{"compound": "Bi2ClSScSe3", "space_group": "#8", "method": "PBEsol", "average electron effective mass [m_0]": 0.21}
{"compound": "moganite (SiO2)", "space_group": "C2/c", "method": "PBEsol", "average electron effective mass [m_0]": 0.50, "experiment": "SiO2 (amorphous): electron mass 0.5 m_e (film, tunnelling effective mass, thermally grown thin oxide, Fowler-Nordheim tunnelling)"}
{"compound": "AgBaSbSe3", "space_group": "#11", "method": "PBEsol", "average electron effective mass [m_0]": 0.26}
{"compound": "AcLaSe3TeTl2", "space_group": "#6", "method": "r²SCAN", "remark": "doubtful", "average electron effective mass [m_0]": 0.97}
{"compound": "PbAt2", "space_group": "P63mc", "system": "sheet, 1 layer", "method": "LDA", "average electron effective mass [m_0]": 0.19}
{"compound": "Mg2SeTe", "space_group": "#123", "method": "HSE06", "average electron effective mass [m_0]": 0.24}
{"compound": "At2Bi3LiO4", "space_group": "#38", "method": "r²SCAN", "average electron effective mass [m_0]": 0.37}
{"compound": "AuPO4 (gold(III) phosphate)", "space_group": "#15", "method": "PBEsol+D3(BJ)", "average electron effective mass [m_0]": 7.82}